AlN(10-10), with one OH on each top Al and one H on each top N, after replacing 2.2 OH per nm² by Br, 0.93 nm² cell by r2SCAN+rVV10 (remark: from a provisional projection; the starting surface has a lower form) → initial-state average ICOHP of the back bonds to N left unbroken, for surface Al that gains 1 added Br neighbors -5.43 eV, mean ICOHP per intact Al–N back bond in the modified surface, surface Al carrying 1 added Br -5.44 eV
GaN (10-10) slab with every top Ga bonded to one NH2 and every top N to one H, plus 6.1 adsorbed HF per nm², 0.99 nm² cell by r2SCAN+rVV10 (remark: from a provisional projection) → initial-state average ICOHP of the back bonds to N left unbroken, for surface Ga that gains 2 added F neighbors -5.46 eV, mean ICOHP per intact Ga–N back bond in the modified surface, surface Ga carrying 2 added F -5.06 eV
(10-10)-oriented β-phase Si3N4, starting from a bare surface, with 13.6 adsorbed H per square nanometer, 1.32 nm² cell by r2SCAN+rVV10 (remark: a rebuilt layer, which a real surface needn't reach; from a provisional projection) → pre-modification ⟨ICOHP(Si–N)⟩ over unbroken backbonds of outward-displaced surface Si coordinated by 2 added H -8.43 eV, average ICOHP(Si–N) after modification over the back bonds that remain intact for a lifted surface Si bound to 2 added H -7.59 eV